First-principles data

DD-PBE0 on HSE06 geometries gives the Ca<sub>Ga</sub>–Ge<sub>Ga</sub> pair in wurtzite gallium nitride (charge +1, spin 1/2, about C1 symmetry, nucleus: Ga with 4 N at 1.93 to 1.95 Å, 3.37 Å from the atom with the most spin) a quadrupole coupling eQVzz/h of ⁶⁹Ga of -3.89 MHz and a net spin on the atom (in its Voronoi cell) of -0.002 electrons.
HSE06 predicts that Re on Ga's site in β-Ga2O3 (C2/m) (charge +1, spin 3/2, on the Ga site with 6 O at a mean 2.00 Å, about Cs symmetry, nucleus: Ga with 6 O at 1.91 to 2.14 Å, 3.15 Å from the atom with the most spin, mean of 2 alike) has a quadrupole coupling eQVzz/h of ⁶⁹Ga of 11.9 MHz, a field-gradient asymmetry η of 0.54, a net spin on the atom (in its Voronoi cell) of 0.007 electrons, a net s spin on the atom (in its PAW sphere) of 0.005 electrons and a net p spin on the atom (in its PAW sphere) of 0.003 electrons.